* m-HfO2, Si–Si defect pair (Si_Hf–Si_Hf), charge +1, spin 1/2, about C1 symmetry, nucleus: Hf with 7 O at 2.03 to 2.27 Å, 3.39 Å from the atom with the most spin: r²SCAN on HSE06 geometries net spin on the atom (in its Voronoi cell) -0.001 electrons
* GaN, P–P defect pair (P_N–P_N), charge 0, Cs symmetry, local vibrational mode: the 2nd highest of 4, in a phonon gap: r²SCAN (remark: its lab check passed, but had no case like this) harmonic wavenumber 484 cm-1
* PH3/α-quartz SiO2(10-10) with 7.6 vicinal Si–OH groups per nm², associative (non-dissociative) adsorption at 0.76 nm⁻²: ωB97M-V//r²SCAN+rVV10 (remark: the same calculation in r2SCAN+rVV10 missed its lab check) adsorption energy (negative if bound) -0.30 eV
* amorphous oxide with a metal composition of In:Ga:Zn = 5:1:3, O atom (bonded to 1 In and 2 Ga at 1.86 to 2.18 Å), quenched sample no. 6, free of defects: r²SCAN with semicore states (remark: such values missed their lab check; a learned potential made the glass; the sign means little, as η is near 1) quadrupole coupling C_Q of ¹⁷O -4.78 MHz
* cubic SrTiO3 (Pm-3m) doped with Mo on 3.7% of the Ti sites (6.2×10²⁰ cm⁻³), periodic array of neutral dopants, at the undoped r2SCAN lattice, site symmetry 4/mmm: r²SCAN (remark: not checked against measurements; another form is close in energy, and other methods may prefer it) mean nearest-neighbor distance of Mo 1.971 Å, shortest nearest-neighbor distance of Mo 1.957 Å, longest nearest-neighbor distance of Mo 1.998 Å, displacement of Mo from the lattice site 0.00 Å, magnetic moment per dopant 2 μB, mean nearest-neighbor distance of the replaced atom in the undoped host 1.953 Å
* a free-standing (110) film of 8 cation layers cut from cubic (fluorite, Fm-3m) CeO2, at +2% biaxial strain, bare: r²SCAN on r²SCAN+rVV10 geometries (remark: not checked against measurements) surface energy (mean of both faces, relative to the equally strained crystal) 1.22 J/m2, energy relative to the bulk cubic (fluorite, Fm-3m) phase without strain 433.7 meV per cation, energy of the equally strained crystal that it was cut from relative to the bulk cubic (fluorite, Fm-3m) phase without strain 21.3 meV per cation, magnitude of the difference between its faces' vacuum levels 0.00 eV
* reaction Mo(CH2CHCH2)Cp(CO)2* → Mo(CH2CCH2)Cp(CO)2* + H* on Mo(321) precovered with 10.8 H per nm², periodic surface cell of 1.67 square nanometres: RPBE//rev-vdW-DF2 (remark: the barrier may be too low, as DFT didn't follow the whole path; the top lies below the separated reactants or products) energy of the transition state relative to the gas-phase reactant 0.40 eV
* gas-phase OA reaction Ir(hfac)(CO)2 + H2O ⟶ IrH(hfac)(OH)(CO)2, hfac: hexafluoroacetylacetonate: ωB97X-D3(BJ) O-H distance (broken bond, in the product) 2.58 Å, O-H Mayer bond order (broken bond, in the product) 0.00, Ir-O distance (new bond in the product) 1.98 Å, Ir-O Mayer bond order (new bond in the product) 0.80, Ir-H distance (new bond in the product) 1.57 Å, Ir-H Mayer bond order (new bond in the product) 0.89
* initially bare Al(110), then modified (added O: 1.1 per nm²), recoil ejection of AlO from the surface, kick along the outward normal to the group AlO as a whole with ligands that it shared with its neighbours, which has 6 Al-Al and 2 O-Al bonds to the surface and whose Al lies 0.43 Å below the highest atom, 0.90 nm² cell at 0 K: r²SCAN molecular dynamics (remark: this method missed its lab check on differences between elements' cohesive energies; the threshold for a recoil of one of its atoms alone could be quite different) threshold recoil energy (at which the Al leaves as Al2O) 5.81 eV
* product complex of the gas-phase abstraction Cu(dmap)2 + OH → Cu(CH3N(CH3)CHCH(CH3)O)(dmap) + H2O, singlet; dmap: 1-dimethylamino-2-propoxide: ωB97M-V//ωB97X-D3(BJ) (remark: not checked against measurements) enthalpy at 298 K relative to the separated reactants -181.9 kJ/mol
* bare hexagonal La2O3(0001) surface, Xe atom (bonded to La of the surface) of reacted XeF2 (split into Xe (on La) and 2 × F (on La)), adsorption density 0.83 nm⁻²: r²SCAN+rVV10 (remark: other products may be lower) bond length Xe-La (to the surface) 3.76 Å, height above the adsorbate-free surface's top heavy atom 2.8 Å
* gas-phase reaction WOF3I + HI → WOF2I2 + HF: ωB97M-V//ωB97X-D3(BJ) (remark: this method missed its lab check on activation energies) activation enthalpy at 298 K (from separated reactants, singlet path) 52.3 kJ/mol